First-principles data

* adsorbate-free Ru (0001) facet, C atom (in CH3; bonded to 3 H, and to 3 Ru of the surface; one of 2 alike) of reacted GaMe3 (split into CH3Ga (on Ru) and 2 × CH3 (on Ru)), coverage 0.99 per nm²: r2SCAN on r2SCAN+rVV10 geometries (remark: other products may be lower) ground-state QTAIM charge of C -0.45 e, Bader charge on core-ionised C, counting the hole's positive charge -1.19 e, change in adsorbate Bader electron population from the ground state to the core-hole state (overestimates electron transfer) 0.71
* amorphous SiO2 with 4.1 OH per nm², C atom (in C4H10AlO; bonded to 3 H and C; one of 2 alike) of reacted AlMe2(OiPr) (split into C4H10AlO (on O) and CH3 (on Si)), coverage 0.69 per nm²: r2SCAN on r2SCAN+rVV10 geometries (remark: one small patch, and a learned potential made the glass; the surface is metastable, as it has a lower form; other products may be lower) ground-state QTAIM charge of C 0.01 e, Bader charge on core-ionised C, counting the hole's positive charge -1.12 e, change in adsorbate Bader electron population from the ground state to the core-hole state (overestimates electron transfer) 0.09, difference between the highest and lowest initial-state C 1s shifts of like atoms 0.13 eV